Simulation summary

formula, space group, system, method, remark, result
rock-salt YSb, -, -, LDA (VWN), -, density of electronic states g(E) within roughly 0.2 eV on either side of the Fermi level 0.148 states/eV per atom
ordered Ta₀.₅Nb₀.₅B, P4/mmm, -, BLYP, -, density of electronic states g(E) within roughly 0.2 eV on either side of the Fermi level 0.204 states/eV per atom; mean Fermi speed 5.356 10⁵ m/s
W, Im3̄m, -, SCAN, -, density of electronic states g(E) within roughly 0.2 eV on either side of the Fermi level 0.403 states/eV per atom; mean Fermi speed 9.076 10⁵ m/s
gamma-TiAl, P4/mmm, -3% biaxial strain in the (001) plane, r2SCAN, -, "density of electronic states g(E) within roughly 0.2 eV on either side of the Fermi level 0.816 states/eV per atom; mean Fermi speed 4.104 10⁵ m/s; direction-averaged ω_p 5.262 eV; ab-plane unscreened plasma frequency 5.493 eV; unscreened plasma frequency along c 4.766 eV; product of resistivity and electron mean free path, averaged over directions 8.550 10⁻¹⁶ Ω m²"
beta-Sn, -, at 6 GPa, LDA, -, density of electronic states g(E) within roughly 0.2 eV on either side of the Fermi level 0.426 states/eV per atom; mean Fermi speed 13.55 10⁵ m/s
RuIrNiAl3, P4mm, -, rSCAN, -, density of electronic states g(E) within roughly 0.2 eV on either side of the Fermi level 0.255 states/eV per atom
Zr₂Ni, I4/mcm, -, r2SCAN, -, density of electronic states g(E) within roughly 0.2 eV on either side of the Fermi level 0.934 states/eV per atom
B2 ZnAu, -, -, PBEsol, -, "density of electronic states g(E) within roughly 0.2 eV on either side of the Fermi level 0.221 states/eV per atom; direction-averaged ω_p 9.497 eV; product of resistivity and electron mean free path, averaged over directions 8.128 10⁻¹⁶ Ω m²"
PtCuAl₄, I422, -, PBEsol, doubtful, density of electronic states g(E) within roughly 0.2 eV on either side of the Fermi level 0.397 states/eV per atom
B1 HfC, -, -1% biaxial strain in the (110) plane, PBE, -, "density of electronic states g(E) within roughly 0.2 eV on either side of the Fermi level 0.142 states/eV per atom; direction-averaged ω_p 3.492 eV; product of resistivity and electron mean free path, averaged over directions 28.07 10⁻¹⁶ Ω m²; total energy per atom referenced to zero strain 4.338 meV/atom; average in-plane stress (tensile positive) -5.591 GPa"
Ba, Im3̄m, -, revPBE, -, "density of electronic states g(E) within roughly 0.2 eV on either side of the Fermi level 1.302 states/eV per atom; mean Fermi speed 3.519 10⁵ m/s; direction-averaged ω_p 2.582 eV; product of resistivity and electron mean free path, averaged over directions 28.73 10⁻¹⁶ Ω m²"
B2 LiHg, -, -, PBE, -, density of electronic states g(E) within roughly 0.2 eV on either side of the Fermi level 0.316 states/eV per atom; mean Fermi speed 11.44 10⁵ m/s; modulus of rigidity (Hill average) 16.73 GPa; polycrystalline Young's modulus (Hill) 42.66 GPa; elastic stiffness constant C11 44.52 GPa; elastic stiffness constant C12 25.16 GPa